Computed values

According to HSE06 hybrid DFT, Li on Zr's site in ZrO2 [Pca21] has a r_min(Li–O), charge state q = -3 of 2.02 angstrom and a Li off-site displacement, q = -3 of 0.33 angstrom. According to HSE06 hybrid DFT, Li_Hf in baddeleyite-type HfO2 has a r_min(Li–O), charge state q = +1 of 1.90 angstrom, a Li off-site displacement, q = +1 of 0.80 angstrom, a r_min(Li–O), charge state q = 0 of 1.90 angstrom, a Li off-site displacement, q = 0 of 0.55 angstrom, a r_min(Li–O), charge state q = -1 of 1.92 angstrom and a Li off-site displacement, q = -1 of 0.35 angstrom. At the HSE06 hybrid DFT level, interstitial Li in rutile GeO2 [P42/mnm] shows a r_min(Li–O), charge state q = +1 of 1.74 angstrom. According to HSE06 hybrid DFT, Li_Ta in B-Ta2O5 [C2/c, no. 15] (remark: this charge state isn't settled) has a r_min(Li–O), charge state q = +2 of 1.86 angstrom, a Li off-site displacement, q = +2 of 0.62 angstrom, a r_min(Li–O), charge state q = +1 of 1.82 angstrom, a Li off-site displacement, q = +1 of 0.69 angstrom, a r_min(Li–O), charge state q = 0 of 1.81 angstrom and a Li off-site displacement, q = 0 of 0.69 angstrom. At the DD-RSH-CAM level, Li_Zn in wurtzite ZnO [P63mc, no. 186] shows a r_min(Li–O), charge state q = +1 of 1.86 angstrom, a Li off-site displacement, q = +1 of 0.36 angstrom, a r_min(Li–O), charge state q = 0 of 1.89 angstrom, a Li off-site displacement, q = 0 of 0.31 angstrom, a r_min(Li–O), charge state q = -1 of 1.97 angstrom and a Li off-site displacement, q = -1 of 0.01 angstrom. According to r2SCAN meta-GGA, Li_i in Si2ON2 [Cmc21, no. 36] (remark: this charge state isn't settled) has a r_min(Li–O), charge state q = -1 of 1.78 angstrom and a r_min(Li–O), charge state q = -3 of 1.82 angstrom. At the HSE06 hybrid DFT level, Li_i in ceria (CeO2) [Fm-3m, no. 225] (remark: this charge state isn't settled) shows a r_min(Li–O), charge state q = 0 of 2.31 angstrom. At the DD-RSH-CAM level, Li_i in HfZrO4 [P-1, no. 2] (chemically ordered alloy) (remark: this charge state isn't settled) shows a r_min(Li–O), charge state q = -1 of 1.82 angstrom.